DFT results

HSE06-D3(BJ)//r2SCAN+rVV10 predicts that the reaction OH* → O* + H* (decomposition of an adsorbed fragment; the group's H moves to a surface Si atom that is two bonds from its site, and its O atom bonds to a surface Si atom that is bonded to its site) at the two atoms of one dimer (Si-OH and Si-H) on otherwise bare Si(001)-(2×1) (2.36 nm² cell) (remark: r2SCAN+rVV10 missed its lab check on barriers; a spin crossing wasn't calculated; its electronic state is in doubt) has a forward barrier from the beginning of the reaction path of 1.92 eV and a reverse activation energy of 1.81 eV. r2SCAN on r2SCAN+rVV10 geometries gives the reaction Si-O + HF → Si-F + H-O of one molecule with one Si-O bond in low-density amorphous SiO2 (at the bond with the lowest transition state found) (remark: barely checked against measurements; the glass is a bond-switching model; probably about 0.2 eV too low, to judge by coupled cluster on molecules; the attacked bond doesn't fully break) a barrier to reaction from the molecule's energetically most favourable state beside the bond of 0.74 eV.